First-principles data

Compound, Symmetry, Case, Method, Remark, Result
In dangling bond (backed by two P and one O) with Si in place of the In near the interface of HfO2 on In-terminated InP(001), -, "1.0 Å into the InP from interface 2, the lower cation-terminated (001) face of InP against HfO2", HSE06, one site in one model, "total spin moment in charge state 0 0.00 μB; nearest-neighbour distance of the Si atom (Si–O), q = 0 1.639 Å; net atomic charge on the Si atom from IAO population analysis, charge state 0 1.16 e"
gaseous Ni(OH)(dmap), -, name: (1-dimethylamino-2-propoxo)(hydroxo)nickel, G0W0@ωB97X-D3(BJ)//ωB97X-D3(BJ), not checked against measurements, "binding energy of occupied level 13 counted down from the HOMO, degenerate levels counted once 11.5 eV; binding energy of occupied level 14 counted down from the HOMO, degenerate levels counted once 11.9 eV; binding energy of occupied level 15 counted down from the HOMO, degenerate levels counted once 12.4 eV; binding energy of occupied level 16 counted down from the HOMO, degenerate levels counted once 12.4 eV; binding energy of occupied level 17 counted down from the HOMO, degenerate levels counted once 12.4 eV; binding energy of occupied level 18 counted down from the HOMO, degenerate levels counted once 12.7 eV"
HfO4Zr, No. 7, "defect pair of tungsten at the hafnium position and aluminum at the hafnium position (W_Hf–Al_Hf), polar orthorhombic phase, Hf and Zr in alternate (001) planes, charge 0, spin 1/2, about C1 symmetry, nucleus: Zr with 7 O at 2.01 to 2.35 Å, 3.46 Å from the atom with the most spin", PBEsol on HSE06 geometries, hardly checked against measurements for such a metal; the isotropic part is numerically unsure by about 3 MHz; the isotropic part lacks core polarization, ⁹¹Zr Fermi contact term A_iso -13.3 MHz
the gas-phase oxidative addition Ru(CH2CHCH2)2 + SiH2Cl2 → Ru(CH2CHCH2)2(SiH2Cl)Cl, -, -, PBE0-D3(BJ)//ωB97X-D3(BJ), "the same calculation in ωB97M-V missed its lab check on transition metals' reaction enthalpies; a species has a lower, rearranged form", ΔH of reaction at 298 K -117.7 kJ mol⁻¹
the reaction Ru(acac)2* → Ru(CH3C(O)CHC(CH2)O)(acac)* + H* on Al/Ru-terminated RuAl(110), -, acac: acetylacetonate, r2SCAN+rVV10//rev-vdW-DF2, this method puts whole depositions too far uphill; the slab's lower magnetic state isn't used, reaction energy with each species adsorbed separately -0.18 eV
Si–N bond cleavage in SiF3-N(CH3)2 (a cluster model of SiCN) by OH⁻ in aqueous solution, -, "3 further explicit waters, etchant at 1 mol/L, associative path", LC-ωPBE-D3(BJ)/SMD//B3LYP-D4, this method missed its lab check; ωB97M-V's Si-N barriers are far below those from measured etch rates, Gibbs free energy of activation ΔG‡ at 25 °C for the greatest climb from the reactants or any previously reached minimum 49.0 kJ mol⁻¹; log10 of the Eyring rate constant per bond (s⁻¹) at 25 °C and 1 M etchant 4.2
GaN, -, "defect pair of fluorine at the nitrogen position and fluorine at the nitrogen position (F_N–F_N), charge +1, spin 1/2, about C1 symmetry, nucleus: Ga with 1 F at 1.88 Å, 2 N at 1.92 to 1.93 Å and 1 Ga at 2.51 Å, 3.19 Å from the atom with the most spin", HSE06, this charge is never the stable one; the isotropic part lacks core polarization, ⁶⁹Ga isotropic hyperfine coupling 1088 MHz; anisotropic part (A∥ − a_iso)/2 of the ⁶⁹Ga hyperfine interaction 46.7 MHz
hydroxylated α-Al2O3(0001) slab with 15.3 bridging OH per nm² of surface, -, "ordered monolayer of the aminosilane C10H16F9NSi (O-H* + R-SiMe2(NMe2) → O-SiMe2R* + HNMe2, R = 1H,1H,2H,2H-perfluorohexyl), 2.04 molecules per nm², 2 per cell", rev-vdW-DF2, this kind of calculation missed its lab check; such tilts were far too large, average tilt of the tails away from the perpendicular to the surface 38 degrees
amorphous-phase In2O3, -, "108 O atoms, defect-free, quenched sample 6", HSE06 on r2SCAN geometries, such values missed their lab check; a learned potential made the glass, average magnitude of the ¹⁷O quadrupole coupling constant C_Q over all O atoms 3.22 MHz; site-averaged magnitude of the ¹⁷O NMR quadrupolar coupling C_Q (31 sites with 3 metal atoms in the first coordination shell) 5.07 MHz; site-averaged magnitude of the ¹⁷O NMR quadrupolar coupling C_Q (76 sites with 4 metal atoms in the first coordination shell) 2.47 MHz
"unsupported w-AlN(0001) film (P6_3mc, 2 cation layers)", -, "2×2 cell, with 3 × (OH⁻ added on the positive face and H⁺ added on the negative face) per 33 Å² cell", LDA on r2SCAN+rVV10 geometries, not checked against measurements; it may have no barrier to the lower form; only metastable, "surface formation energy (mean of both faces, relative to the crystal and free H2O at 0 K) -0.05 J/m^2; ΔE vs. bulk WZ (P63mc) + free H2O at 0 K -23.9 meV per cation"
amorphous ternary oxide containing indium and zinc in a mole ratio of 1 to 2, -, "O atom (bonded to 1 In and 3 Zn; 3.42 Å from the defect) at an O vacancy with two H 4.1 and 4.2 Å away (charge 0; as two H on metals; the missing O was bonded to 4 In; the metals nearest to the vacant site are In at 2.3 Å, In at 2.6 Å, In at 2.6 Å, In at 2.8 Å and Zn at 3.0 Å)", r²SCAN, not checked against measurements; a learned potential made the glass; with the core hole its sign may differ, initial-state oxygen 1s core-electron binding energy minus its mean value in the film without defects -0.08 eV; initial-state ΔBE(O 1s) vs. the same atom without the defect -0.01 eV
the aqueous cleavage of the Si-N bond of Si(CH3)(OH)2-NHSiH3 (a cluster model of SiCN) by OH⁻ with N(CH3)4⁺, -, "3 further explicit waters, etchant at 1 mol/L, its parts already together, associative path", PBE0-D3(BJ)/SMD//B3LYP-D4, this method missed its lab check, "ΔG_RC relative to isolated reactants (T = 25 °C) -10.9 kJ mol⁻¹; relative Gibbs energy of TS1 (Si-O bond forming and H transfer, 25 °C, separated reactants taken as zero) 51.8 kJ mol⁻¹; G(adduct intermediate) − G(separated reactants) at 25 °C 26.6 kJ mol⁻¹; ΔG_TS2 (Si-N breaking + H transfer, T = 25 °C, relative to the free reactants) 62.3 kJ mol⁻¹; G(product complex) − G(separated reactants) at 25 °C -43.0 kJ mol⁻¹"